MgLaPdSi2 in I-4m2 by PET-MAD-S 1.6 (machine-learned potential) => incompressibility 82 GPa